DFT results

Within GGA-PBEsol, GaRhFeZr [F-43m, cubic] ((001) in-plane biaxial strain of +1.5%, no out-of-plane cell relaxation) is found to have a N(E) within ~0.2 eV of E_F of 0.176 states/eV per atom, an average Fermi velocity of 2.734 10⁵ m/s, a strain energy of 8.737 meV/atom and a half-trace of the in-plane stress tensor (compression negative) of 6.307 GPa.
Within WC, Au6PdIn [I4/mmm, tetragonal] is found to have a N(E) within ~0.2 eV of E_F of 0.308 states/eV per atom.
Within GGA-PBEsol, BaIn4GeSi2 [P4/mmm] is found to have a N(E) within ~0.2 eV of E_F of 0.414 states/eV per atom, a G_VRH of 7.65 GPa, a Hill-averaged Young's modulus of 21.75 GPa, a C11 of 56.84 GPa, a C12 of 32.29 GPa and a C13 of 45.53 GPa.
Zr4C3O [Cmmm, orthorhombic] was studied in r²SCAN+rVV10, where its N(E) within ~0.2 eV of E_F equals 0.232 states/eV per atom.
Within r²SCAN, AgCuSn [P-6m2] is found to have a N(E) within ~0.2 eV of E_F of 0.262 states/eV per atom and an average Fermi velocity of 10.11 10⁵ m/s.
SnCu2Ni2 [I4mm, tetragonal] was studied in GGA-PBEsol, where its N(E) within ~0.2 eV of E_F equals 0.601 states/eV per atom, its C11 equals 153.5 GPa, its C12 equals 166.2 GPa, its C13 equals 134.7 GPa, its C33 equals 195.9 GPa and its C44 equals 66.28 GPa.
Within r²SCAN, Nb3Ta2Ti [P4/mmm, tetragonal] is found to have a N(E) within ~0.2 eV of E_F of 1.627 states/eV per atom.
Li7Co [I4/mmm, tetragonal] was studied in optB86b-vdW, where its N(E) within ~0.2 eV of E_F equals 0.593 states/eV per atom, its spin polarization near E_F equals -33.66 % and its maximum site-projected spin moment equals 1.532 μB.